Calculated properties

reaction Ru(Me-amd)2(CO)2* → Ru(Me-amd)(CO)2* + Me-amd* on Ru(10-11), Me-amd: N,N'-dimethylacetamidinate | optB88-vdW//rev-vdW-DF2 (remark: this method puts whole depositions too far uphill) | surface reaction energy ΔE, each adsorbate in its own cell -1.12 eV
clean (110) surface of Mo, reaction TaCl5 → TaCl4* + Cl* (dissociative adsorption), slab model with a 1.12 nm² lateral cell | RPBE//r2SCAN+rVV10 (remark: not checked against measurements; other bonds change too) | E$_{rxn}$ (product vs. separated reactants) -2.84 eV
the reaction Al(N(CH3)2)(iPr-amd)* → Al(iPr-amd)* + N(CH3)2* on Al/Co-terminated CoAl(110), iPr-amd: N,N'-diisopropylacetamidinate | r2SCAN+rVV10//rev-vdW-DF2 (remark: this method puts whole depositions too far uphill; the slab's lower magnetic state isn't used) | surface reaction energy ΔE, each adsorbate in its own cell -0.06 eV
a-Si$_{3}$N$_{4}$ with 4.3 NH$_{2}$/nm² and 4.3 NH/nm², reaction [C5H7O2]* + HfCl4 → Cl* + [C5H7O2]HfCl3 at a full inhibitor layer of acetylacetone (enol) (bound by Hacac + NH2* → C5H7O2* + NH3; 3.4 per nm²), less one molecule per cell,, 1.16 nm² of surface per supercell | HSE06-D3(BJ)//r2SCAN+rVV10 (remark: not checked against measurements; its edge-sharing tetrahedra may be unusually reactive; one patch of a glass that a learned potential made; the separated products may be too high; the slab has a lower form) | reaction energy between isolated reactants and isolated products -0.24 eV
pristine TiN(100), reaction [CH3O]* + Ru(PhEt)(Et-chd) → [CH3O]Ru(PhEt)* + Et-chd (Ru(PhEt)(Et-chd) = (1-ethyl-1,4-cyclohexadiene)(ethylbenzene)ruthenium) at a full inhibitor layer of trimethoxy(propyl)silane (bound by Si(nPr)(OMe)3 → SiC5H13O2* + CH3O*; 1.7 per nm²), less one molecule per cell,, 1.78 nm² of surface per supercell | r2SCAN+rVV10 (remark: not checked against measurements; a spectator ligand has slipped on or left its metal) | ΔE, separated reactants → adsorbed products 1.20 eV
Rh(acac)(CO)* → Rh(CO)* + acac* on Rh(111), acac: acetylacetonate | RPBE//rev-vdW-DF2 (remark: this method puts whole depositions too far uphill) | surface reaction energy ΔE, each adsorbate in its own cell 0.58 eV
dissociation of adsorbed CO$_{2}$ into adsorbed CO and an adsorbed O atom on Si-terminated IrSi(011) (axes b < a < c) | rev-vdW-DF2 (remark: not checked against measurements) | surface reaction energy ΔE, each adsorbate in its own cell 0.41 eV
the reaction BH2OCH(CH2N(CH3)2)(CH3)* → BHOCH(CH2N(CH3)2)(CH3)* + H* on Cu(111) | RPBE//rev-vdW-DF2 (remark: not checked against measurements) | surface reaction energy ΔE, each adsorbate in its own cell -0.08 eV
the reaction CH3CHOH* → CH2CHOH* + H* on W(110) | r2SCAN+rVV10//rev-vdW-DF2 (remark: not checked against measurements) | surface reaction energy ΔE, each adsorbate in its own cell -0.84 eV
the reaction hfac* + H2O* → Hhfac* + OH* on Ir(211), Hhfac: hexafluoroacetylacetone (enol), hfac: hexafluoroacetylacetonate | optB88-vdW//rev-vdW-DF2 (remark: not checked against measurements) | surface reaction energy ΔE, each adsorbate in its own cell -0.32 eV
decomposition of adsorbed SiCl$_{2}$N(CH$_{3}$)$_{2}$ to adsorbed N(CH$_{3}$)$_{2}$ and adsorbed SiCl$_{2}$ on Co/Si-terminated CoSi(100) | r2SCAN+rVV10//rev-vdW-DF2 (remark: not checked against measurements; the slab's lower magnetic state isn't used) | surface reaction energy ΔE, each adsorbate in its own cell 0.43 eV
methylated amorphous SiO2 (a model of SiOCH), with 2.8 Si-CH3 and 1.4 OH per nm², reaction O-H* + PH2(tBu) → O-PH(tBu)* + H2 (PH2(tBu) = (tert-butyl)phosphine), 1.45 nm² cell | rev-vdW-DF2//r2SCAN+rVV10 (remark: not checked against measurements; one patch of a glass that a learned potential made; the slab may have a lower form) | ΔE, separated reactants → adsorbed products -0.30 eV | reaction energy between isolated reactants and isolated products -0.24 eV | byproduct desorption energy, E$_{des}$ 0.05 eV
surface reaction HCN(a) → CN(a) + H(a) on the Si termination of hexagonal MoSi$_{2}$(10$\bar{1}$1) | optB88-vdW//rev-vdW-DF2 (remark: not checked against measurements; the surface itself rearranges) | surface reaction energy ΔE, each adsorbate in its own cell 0.29 eV
bare cubic TaN(100), distorted, reaction MoO2Cl2 → MoOCl2* + O*, 1.54 nm² of surface per supercell | rev-vdW-DF2//r2SCAN+rVV10 (remark: not checked against measurements; a structure isn't fully relaxed; its electronic state is in doubt; other bonds change too; the ideal slab's distortion is peculiar to this cell; the product is barely a minimum) | ΔE, separated reactants → adsorbed products -4.59 eV
surface decomposition of TiI₃* to TiI₂* + I* on the Si termination of TiSi₂(111) in the C54 phase | RPBE//rev-vdW-DF2 (remark: this method puts whole depositions too far uphill) | surface reaction energy ΔE, each adsorbate in its own cell -0.16 eV
OH-terminated amorphous HfO$_{2}$ (6.7 OH nm⁻²), reaction O-H* + HfCp(NMe2)3 → O-Hf(C5H5)(NMe2)2* + HNMe2 (HfCp(NMe2)3 = (cyclopentadienyl)tris(dimethylamido)hafnium) at a full inhibitor layer of acetic acid (bound by AcOH + OH* → C2H3O2* + H2O; 6.7 per nm²), less one molecule per cell,, 1.19 nm² of surface per supercell | rev-vdW-DF2//r2SCAN+rVV10 (remark: not checked against measurements; a surface atom is drawn up, over an unknown barrier; one patch of a glass that a learned potential made; other bonds change too; the separated products may be too high) | reaction energy between isolated reactants and isolated products -0.12 eV